Computed values

According to r2SCAN, Vac(Ir)× in Al6Ir7Si8 (space group Im-3m) (Ir-rich) has a formation energy of -1.16 eV.

At the r2SCAN level, Heusler SnMnCo2 shows a largest atomic moment of 3.40 μB, a magnetisation of 1.15 T, a size of the spin polarisation at Fermi level of 29 % and a lead of parallel spins over the best other order of 103 meV per magnetic atom. In the lab, it shows an ordered moment of 3.6 μB (L2_1, for Mn). In the lab, SnMnCo2 (Fm-3m) shows a saturation magnetisation of 0.993 T (298 K, effective magnetisation, includes small anisotropy contribution; 100 nm film, ferromagnetic resonance).